Simulation summary

formula	case	method	remark	result
an O vacancy near the interface of amorphous Al2O3 on monolayer MoS2	3.7 Å into the amorphous Al2O3 from interface 1, at a site bonded to 3 Al, Fermi level at the VBM of monolayer MoS2, against O2 molecules	r2SCAN+rVV10	one site in one model; not converged with the cell's size; not checked against measurements	defect formation energy E_f for q = +1 4.85 eV
fluorine interstitial (F_i) in amorphous In-Ga oxide with In:Ga = 1:2	at a site where it rests at charge -1 as a fluoride ion, with F bonded to Ga at 1.98 Å, In at 2.17 Å, In at 2.29 Å, Fermi level at the conduction band minimum, against ½F2	HISS	a learned potential made the glass; not checked against measurements; one site in one model; includes a lasting rearrangement of the glass	E^f (q = -1) -3.59 eV
CN* on Al/Cu-terminated θ-CuAl₂(101)	-	r2SCAN+rVV10//rev-vdW-DF2	the same calculation in rev-vdW-DF2 missed its lab check	energy of formation from CH₄(g), NH₃(g) and H₂(g) 2.56 eV
missing Si atom near the SiO₂/4H-SiC(11̄00) interface	5.5 Å into the 4H-SiC from interface 1, at a site bonded to 4 C, Fermi level at the VBM of 4H-SiC, against Si	r²SCAN	one site in one model; the defect moves or rebonds away from this site; not checked against measurements	defect formation energy E_f for q = +2 4.66 eV; defect formation energy E_f for q = +1 5.55 eV; defect formation energy E_f for q = 0 7.22 eV
SiH₃SiHSiH₃/NiSi₂(111) (Si termination, CH₂CHCH₂ precoverage 5.2 nm⁻²)	1.15 nm² cell	r2SCAN+rVV10//rev-vdW-DF2	the same calculation in rev-vdW-DF2 missed its lab check on clean surfaces; the surface itself rearranges; the layer has a lower arrangement that the search missed; the search may have missed a lower arrangement of the layer	formation energy w.r.t. SiH₄(g) + H₂(g) 0.47 eV; adsorption energy relative to that on the clean surface (positive = destabilized) 1.37 eV
Zr(MeCp)2(CH3) adsorbed on Si-terminated ZrSi2(021) (axes c < a < b)	-	optB88-vdW//rev-vdW-DF2	the same calculation in rev-vdW-DF2 missed its lab check	E_f [reference phases: Zr(s), CH₄(g), H₂(g)] 9.54 eV
B_i near the SiO₂/Si₃N₄ interface	1.1 Å into the amorphous Si3N4 from interface 2, bonded to 1 N + 2 O at charge +3, bonded to 1 N + 1 O + 1 Si at charge -1, Fermi level at the VBM of amorphous Si3N4, against α-rhombohedral B	HISS	one site in one model; includes a wider rearrangement of the stack; its rebonding leaves an atom further out short of a bond; not checked against measurements	defect formation energy E_f for q = +3 -3.33 eV
SiHCl2 adsorbed on Co/Si-terminated CoSi(100) precovered with 3.4 CH2CHCH2 per nm²	1.17 nm² cell	r2SCAN+rVV10//rev-vdW-DF2	the same calculation in rev-vdW-DF2 missed its lab check on clean surfaces; the layer rearranges into a higher form than its reference, and a lower one may exist; the slab's lower magnetic state isn't used	energy of formation from HCl(g), SiH₄(g) and H₂(g) -2.90 eV; adsorption energy relative to that on the clean surface (positive = destabilized) 0.51 eV
CCH2CHC adsorbed on Rh(211) precovered with 5.6 O per nm²	1.07 nm² cell	r2SCAN+rVV10//rev-vdW-DF2	the same calculation in rev-vdW-DF2 missed its lab check on clean surfaces; the layer rearranges into a higher form than its reference, and a lower one may exist; the search may have missed a lower arrangement of the layer; the slab's lower magnetic state isn't used	formation energy w.r.t. CH₄(g) + H₂(g) 4.54 eV; adsorption energy relative to that on the clean surface (positive = destabilized) 0.80 eV
O vacancy holding one H in amorphous In-Mg oxide (In:Mg = 5:1)	mean over sites, Fermi level at the conduction band minimum, against ½O2 and ½H2	DD-PBE0	a learned potential made the glass; not checked against measurements	E^f (q = +1) 3.01 eV
Ni(cyclo[C(CHCH₃)CHCHCHCH]) adsorbed at Ni₂Al₃(101̄1) terminated by Al	-	rev-vdW-DF2	this method missed its lab check	E_f [reference phases: Ni(s), CH₄(g), H₂(g)] 4.77 eV
H_i near the a-SiO₂/1L-MoS₂ interface	0.4 Å into the monolayer MoS2 from interface 2, bonded to 1 O at charge +1, bonded to 1 S at charge -1, Fermi level at the VBM of monolayer MoS2, against H2 molecules	HSE06+D3(BJ)	one site in one model; not checked against measurements	defect formation energy E_f for q = +1 -0.67 eV; defect formation energy E_f for q = 0 1.40 eV; defect formation energy E_f for q = -1 3.28 eV
an interstitial O2 molecule in amorphous Ga-Zn oxide (Ga:Zn = 1:1)	at a site beside a void where it rests at charge 0 as a triplet O2 molecule, with O bonded to Zn at 2.33 Å, and O bonded to no metal, Fermi level at the conduction band minimum, against O2 gas	HSE	a learned potential made the glass; not checked against measurements, and a related check on crystals missed; without dispersion; one site in one model; includes a lasting rearrangement of the glass	E^f (q = -2) -1.43 eV
atomic N adsorbed on Ir(111) precovered with 2.9 PF3 per nm²	1.03 nm² cell	rev-vdW-DF2	this method missed its lab check on clean surfaces	formation energy w.r.t. NH₃(g) + H₂(g) 0.56 eV; adsorption energy relative to that on the clean surface (positive = destabilized) 0.06 eV
O interstitial near the SiO₂–Si(001) interface	2.8 Å into the Si from interface 1, bonded to 2 Si at charge 0, Fermi level at the VBM of Si, against O2 molecules	r²SCAN	one site in one model; not checked against measurements	defect formation energy E_f for q = 0 -3.13 eV
adsorbed SiBr on the Si-terminated (110) surface of Mo₃Si at a preadsorbed Si coverage of 17.7 atoms nm⁻²	1.35 nm² cell	r2SCAN+rVV10//rev-vdW-DF2	the same calculation in rev-vdW-DF2 missed its lab check on clean surfaces; the surface itself rearranges; the search may have missed a lower arrangement of the layer	energy of formation from SiH₄(g), HBr(g) and H₂(g) -1.67 eV; adsorption energy relative to that on the clean surface (positive = destabilized) -0.08 eV